First-principles data

a regular O atom (as a self-trapping site) near the interface of amorphous HfO2 on amorphous InGaZn4O7 (3.7 Å into the amorphous HfO2 from interface 1, at a site bonded to 2 Hf) was studied in HISS (remark: one site in one model; the same calculation in HSE06 missed its lab check), where its effective correlation energy U_eff at charge state +1 equals 0.00 eV.
Within HISS, a Si vacancy defect near the (001) Si/Si$_2$N$_2$O interface (2.3 Å into the Si from interface 1, at a site bonded to 4 Si) (remark: one site in one model; a nearby site is lower; a lower state of another sort isn't counted; includes a wider rearrangement of the stack; the same calculation in HSE06 missed its lab check) is found to have an effective correlation energy U_eff at charge state 0 of 0.72 eV.
Within DFT-r2SCAN, interstitial O at the interfaces of SiO$_2$ with both polar surfaces of 4H-SiC (0.6 Å into the amorphous SiO2 from interface 2, the C face, (000-1), of 4H-SiC against SiO2, bonded to 2 Si at charge 0, bonded to 2 Si at charge -2) (remark: one site in one model; includes a wider rearrangement of the stack; its rebonding leaves an atom further out short of a bond; the defect moves or rebonds away from this site; not converged with the cell's size; the same calculation in HSE06 missed its lab check) is found to have an effective correlation energy U_eff at charge state -1 of -0.27 eV.
Within DFT-HSE06, a near-interface Ga vacancy, SiO$_2$ on the polar faces of GaN (6.0 Å into the GaN from interface 1, the Ga face, (0001), of GaN against SiO2, at a site bonded to 4 N) (remark: one site in one model; the defect moves or rebonds away from this site; this method missed its lab check) is found to have an effective correlation energy U_eff at charge state +1 of -0.03 eV and an effective correlation energy U_eff at charge state 0 of 0.37 eV.
Within HISS, an O vacancy near the interface of amorphous La2O3 on amorphous HfO2 (3.2 Å into the amorphous HfO2 from interface 2, at a site bonded to 3 Hf) (remark: one site in one model; the same calculation in HSE06 missed its lab check) is found to have an effective correlation energy U_eff at charge state 0 of 0.62 eV and an effective correlation energy U_eff at charge state -1 of 0.33 eV.
Within DFT-HSE06, a near-interface interstitial H atom in the Al$_2$SiO$_5$-on-GaN(0001) stack (2.8 Å into the amorphous Al2SiO5 from interface 2, the N face, (000-1), of GaN against Al2SiO5, bonded to 1 O at charge +1, bonded to 1 Al at charge -1) (remark: one site in one model; its depth differs with its charge; this method missed its lab check) is found to have an effective correlation energy U_eff at charge state 0 of -4.12 eV.
Within TASK, a near-interface interstitial O atom in the HfO$_2$-on-GaN(0001) stack (0.3 Å into the GaN from interface 1, the Ga face, (0001), of GaN against HfO2, bonded to 1 Ga + 1 N at charge 0, bonded to 1 Ga + 2 Hf at charge -2) (remark: one site in one model; the defect moves or rebonds away from this site; its depth differs with its charge; the same calculation in HSE06 missed its lab check) is found to have an effective correlation energy U_eff at charge state -1 of -1.12 eV.
H_i near the interfaces of Hf$_{0.5}$Zr$_{0.5}$O$_2$ with a SiO$_2$ interlayer on Si(001) (3.1 Å into the amorphous Hf0.5Zr0.5O2 from interface 2, the first interface of SiO2 with Hf0.5Zr0.5O2, bonded to 1 O at charge +1, bonded to 2 Hf + 1 Zr at charge -1) was studied in TASK (remark: one site in one model; the H stays a proton, with its electrons on the stack's own atoms; the same calculation in HSE06 missed its lab check), where its effective correlation energy U_eff at charge state 0 equals -2.02 eV.
an S vacancy near the interface of amorphous SiO2 on monolayer MoS2 (1.5 Å into the monolayer MoS2 from interface 1, at a site bonded to 3 Mo) was studied in HISS (remark: one site in one model; a nearby site is lower; a lower state of another sort isn't counted; includes a wider rearrangement of the stack; not converged with the cell's size; a broken-symmetry spin state; the same calculation in HSE06 missed its lab check), where its effective correlation energy U_eff at charge state -1 equals 0.91 eV.
interstitial O in amorphous In-Ga-Zn-O with an In:Ga:Zn atomic ratio of 2:3:1 (at a site where it rests at charge 0 as a peroxide ion, with O bonded to Ga at 2.09 Å, In at 2.26 Å, In at 2.42 Å, and O bonded to In at 2.18 Å, In at 2.28 Å) was studied in DFT-r2SCAN (remark: a learned potential made the glass; not checked against measurements, and a related check on crystals missed; a single hole may be bound too weakly; one site in one model; includes a lasting rearrangement of the glass; a lower form of another sort isn't counted), where its correlation energy U including structural relaxation equals -0.72 eV.
interstitial O in amorphous In-Ga-Zn oxide (In:Ga:Zn = 1:1:2) (at a site where it rests at charge 0 as a peroxide ion, with O bonded to In at 2.17 Å, Zn at 2.25 Å, In at 2.31 Å, and O bonded to Zn at 1.95 Å, In at 2.12 Å) was studied in DFT-r2SCAN (remark: a learned potential made the glass; not checked against measurements, and a related check on crystals missed; a single hole may be bound too weakly; one site in one model), where its correlation energy U including structural relaxation equals 0.33 eV.
Within DFT-r2SCAN, O interstitial near the amorphous Al$_2$O$_3$/amorphous In$_3$GaZn$_2$O$_8$ interface (6.2 Å into the amorphous In3GaZn2O8 from interface 2, bonded to 1 In + 2 O at charge +2, bonded to 2 In + 1 Zn at charge -2) (remark: one site in one model; the defect moves or rebonds away from this site; its depth differs with its charge; the same calculation in HSE06 missed its lab check) is found to have an effective correlation energy U_eff at charge state 0 of 0.51 eV.
gallium vacancy in the vicinity of the interface between a pseudomorphic Al$_{0.5}$Ga$_{0.5}$N layer and GaN(0001) (4.2 Å into the GaN from interface 2, the N face, (000-1), of GaN against Al0.5Ga0.5N, at a site bonded to 4 N) was studied in DFT-HSE06 (remark: one site in one model; this method missed its lab check), where its effective correlation energy U_eff at charge state -1 equals 0.43 eV and its effective correlation energy U_eff at charge state -2 equals 0.42 eV.
oxygen vacancy (V_O) close to the interface between amorphous La$_2$O$_3$ and amorphous SiO$_2$ (1.5 Å into the amorphous La2O3 from interface 2, at a site bonded to 4 La) was studied in DFT-r2SCAN (remark: one site in one model; a lower electronic state wasn't relaxed; a nearby site is lower; a lower state of another sort isn't counted; not converged with the cell's size; a lower structure may be missing; the same calculation in HSE06 missed its lab check), where its effective correlation energy U_eff at charge state +1 equals -0.03 eV.
interstitial O in amorphous InGaZnO4 of low density (5.53 g/cm³) (at a site where it rests at charge 0 as a peroxide ion, with O bonded to Zn at 1.89 Å, In at 2.10 Å, and O bonded to Ga at 1.88 Å, Zn at 2.13 Å) was studied in HSE06 (relaxed in HSE06) (remark: a learned potential made the glass; not checked against measurements, and a related check on crystals missed; one site in one model), where its correlation energy U including structural relaxation equals -0.18 eV.
Within HISS, N vacancy close to the Si(001)/Si$_4$O$_5$N$_2$ interface (1.7 Å into the amorphous Si4O5N2 from interface 1, at a site bonded to 3 Si) (remark: one site in one model; the carrier is trapped on other atoms nearby; its rebonding leaves an atom further out short of a bond; not converged with the cell's size; the same calculation in HSE06 missed its lab check) is found to have an effective correlation energy U_eff at charge state 0 of 0.20 eV.
In_Al defect near the interface between amorphous Al$_2$O$_3$ and the amorphous InGa$_3$Zn$_2$O$_8$ beneath it (0.0 Å into the amorphous InGa3Zn2O8 from interface 2, at a site bonded to 4 O) was studied in TASK (remark: one site in one model; involves a charge at which the stack's own anions bond to each other; not converged with the cell's size; the same calculation in HSE06 missed its lab check), where its effective correlation energy U_eff at charge state +1 equals 0.40 eV.
Within HISS, Al_Zr defect near the interface between amorphous ZrO$_2$ and the amorphous Al$_2$O$_3$ beneath it (1.3 Å into the amorphous ZrO2 from interface 1, at a site bonded to 7 O) (remark: one site in one model; involves a charge at which the stack's own anions bond to each other; not converged with the cell's size; the same calculation in HSE06 missed its lab check) is found to have an effective correlation energy U_eff at charge state +1 of 1.58 eV and an effective correlation energy U_eff at charge state 0 of -1.61 eV.
Within DFT-HSE06, a Ge vacancy defect near the (001) Ge/GeO$_2$ interface (0.1 Å into the amorphous GeO2 from interface 2, at a site bonded to 1 Ge + 3 O) (remark: one site in one model; the defect moves or rebonds away from this site; includes a wider rearrangement of the stack; the carrier is trapped on other atoms nearby; not converged with the cell's size; this method missed its lab check) is found to have an effective correlation energy U_eff at charge state 0 of 3.00 eV.
Within DFT-HSE06, near-interface O interstitial in the o-HfO$_2$(100)/a-SiO$_2$ stack (0.5 Å into the amorphous SiO2 from interface 1, bonded to 1 Hf + 1 O at charge +1, bonded to 1 Hf + 1 Si at charge -2) (remark: one site in one model; this method missed its lab check) is found to have an effective correlation energy U_eff at charge state 0 of 0.39 eV and an effective correlation energy U_eff at charge state -1 of -0.94 eV.
Within DFT-HSE06, interstitial H near the interface of Si3N4 on the polar faces of GaN (3.7 Å into the GaN from interface 1, the Ga face, (0001), of GaN against Si3N4, bonded to 1 N at charge +1, bonded to 2 Ga at charge -1) (remark: one site in one model; the H stays a proton, with its electrons on the stack's own atoms; its depth differs with its charge; this method missed its lab check) is found to have an effective correlation energy U_eff at charge state 0 of -0.88 eV.
Within DFT-HSE06, a Si vacancy defect near the (001) Si/Al$_2$O$_3$ interface (0.4 Å into the Si from interface 2, the lower (001) face of Si against Al2O3, at a site bonded to 2 O + 2 Si) (remark: one site in one model; includes a wider rearrangement of the stack; the carrier is trapped on other atoms nearby; its rebonding leaves an atom further out short of a bond; not converged with the cell's size; this method missed its lab check) is found to have an effective correlation energy U_eff at charge state +1 of 0.12 eV and an effective correlation energy U_eff at charge state 0 of 0.81 eV.
Within DFT-r2SCAN, interstitial Cl near the interface of HfO2/SiO2 on Si(001) (model 2) (1.7 Å into the amorphous SiO2 from interface 4, the lower (001) face of Si against SiO2, bonded to 1 Si at charge +1, bonded to 1 Hf + 1 Si at charge -1) (remark: one site in one model; its rebonding leaves an atom further out short of a bond; not converged with the cell's size; its depth differs with its charge; the same calculation in HSE06 missed its lab check) is found to have an effective correlation energy U_eff at charge state 0 of 0.34 eV.
Within TASK, interstitial O near the interface of amorphous HfO2 on amorphous Al2O3 (1.8 Å into the amorphous HfO2 from interface 1, bonded to 2 Al + 1 O at charge +2, bonded to 4 Al at charge -2) (remark: one site in one model; the defect moves or rebonds away from this site; not converged with the cell's size; its depth differs with its charge; the same calculation in HSE06 missed its lab check) is found to have an effective correlation energy U_eff at charge state 0 of 0.45 eV and an effective correlation energy U_eff at charge state -1 of 0.66 eV.